ZnPd3Sr2Si4 [P-4m2, tetragonal] by r²SCAN => average DOS within approximately ±0.4 eV of the Fermi level 0.382 states/eV per atom
In2ZnY [P4/mmm, tetragonal], Sc(Y) defect, substituted fraction x = 1/8 by LDA => average DOS within approximately ±0.4 eV of the Fermi level 0.388 states/eV per atom